LaHf2Pd9 (No. 123) by r2SCAN meta-GGA → B0 161 GPa